Simulation summary

r²SCAN predicts that C on O's site near the interface of amorphous Al2O3 on bixbyite In2O3(001) (6.2 Å into the bixbyite In2O3 from interface 1) (remark: one site in one model; a nearby site is lower; a lower state of another sort isn't counted; includes a wider rearrangement of the stack; an unsure charge correction; its depth differs with its charge; the same calculation in HSE06 missed its lab check) has a transition level above valence band of bixbyite In2O3 (+6/+4) of 1.48 eV.

HSE06//r2SCAN+rVV10 gives the reaction NH2(surface) + HF(g) → F(surface) + NH3(g) on reconstructed α-cristobalite SiO2(101) bearing NH2, after substitution of 3.7 NH2/nm² by F (surface unit cell of 1.63 nm²) (remark: not checked against measurements; the surface is metastable, as it has a lower form) a mean reaction energy (from zero up to this coverage) of -0.84 eV and a mean reaction energy (from 2.5 per nm² up to this coverage) of -0.80 eV.